Simulation summary

SCAN run on Cr23C6 in Fm-3m, Mg substituting for Cr (4-fold site), 1 in 23 (remark: doubtful: it includes the strain energy of another functional's geometry) finished: substitutional energy = 1.5 eV
PBEsol+D3(BJ) run on CaSn2S5 in #59, neutral S vacancy (4-fold site), 32-site supercell, all Δμ = 0 relative to the elemental phases (remark: doubtful: it includes the strain energy of another functional's geometry) finished: formation energy E_f = 2.0 eV